First-principles data

Q: What does GGA-PBEsol give for MgVN2 (R-3m)?
A: The bulk elastic modulus is 235 GPa.

Q: What does PET-OMAD-S (machine-learned potential) give for Ba2OTe (P4/nmm)?
A: The bulk elastic modulus is 38 GPa.

Q: What does GGA-PBEsol give for ordered YP0.25Sb0.75 (Cmmm)?
A: The bulk elastic modulus is 71 GPa.

Q: What does HSE give for Cs2TeCl4Br2 (I4/mmm)?
A: The bulk elastic modulus is 8 GPa.

Q: What does GGA-PBEsol give for Cd6TeSe5 (Cm)?
A: The bulk elastic modulus is 50 GPa.

Task: estimate the GGA-PBEsol result for Nb2CoRh5 (I4/mmm).
Answer: bulk elastic modulus 278 GPa

Q: What does optB88-vdW+U give for ZnIn2Se4 (P-42m)?
A: The bulk elastic modulus is 38 GPa.

Task: estimate the GGA-PBEsol result for Ta3GaC (Cmcm).
Answer: bulk elastic modulus 233 GPa

Task: estimate the PET-MAD-S 1.6 (machine-learned potential) result for CsRbSbF5 (Amm2).
Answer: bulk elastic modulus 23 GPa

Q: What does PET-OMAD-S (machine-learned potential) give for Cd3SnS3Se (R3m)?
A: The bulk elastic modulus is 69 GPa.

Task: estimate the HSE result for Mn2Sn (I4/mmm) (remark: doubtful: it relaxed to a cell whose proportions differ from the given one's by over 8%).
Answer: bulk elastic modulus 68 GPa

Task: estimate the rigid-ion Morse (force field) result for Mg4ZnO5 (I4/mmm).
Answer: bulk elastic modulus 172 GPa

Q: What does HSE give for ZrIn2Si (I4/mmm)?
A: The bulk elastic modulus is 97 GPa.

Q: What does GGA-PBEsol give for Pd2PtAl3 (P4/mmm)?
A: The bulk elastic modulus is 180 GPa.

Q: What does HSE give for In6Si5 (R-3c)?
A: The bulk elastic modulus is 63 GPa.

Q: What does PET-OMAD-S (machine-learned potential) give for HgIn2Te2Se2 (P2)?
A: The bulk elastic modulus is 30 GPa.